{"formula": "NaZn4AsP2", "sg": "R-3m", "xc": "r²SCANh", "V/N [Å3/atom]": 19.1}